Computed values

With optB88-vdW//rev-vdW-DF2, we obtain for IrCl(CO)₃* + H* → Ir(CO)₃* + HCl* on IrAl(110) (Al/Ir termination) (remark: this method puts whole depositions too far uphill) an energy of reaction with all species adsorbed separately of 0.71 eV. Calculations on the F-transfer step from adsorbed Mo(PF)F₂ to the Mo(110) surface, Mo(PF)F₂* → Mo(PF)F* + F* with optB88-vdW//rev-vdW-DF2 (remark: this method puts whole depositions too far uphill) yield an energy of reaction with all species adsorbed separately of -0.30 eV. Calculations on the ligand transfer O* + Htfac → O-H* + tfac* (tfac = trifluoroacetylacetonate), which hands tfac to a top Si atom (originally bonded to 4 O) on amorphous SiO2 with 1.4 free OH per nm² (1.45 nm² cell) with RPBE//r²SCAN+rVV10 (remark: not checked against measurements; one patch of a glass that a learned potential made; other bonds change too; the site is in a strained three-membered ring; the surface is metastable, as it has a lower form) yield a reaction energy relative to the separated reactants of -0.03 eV. With optB88-vdW//rev-vdW-DF2, we obtain for H₂(ads) → 2 H(ads) on Ir(111) with 6.8 preadsorbed I atoms per nm² (cell cross-section 1.03 nm^2) (remark: not checked against measurements; an adsorbed state may be short-lived) an energy of reaction with all species adsorbed separately of 0.16 eV.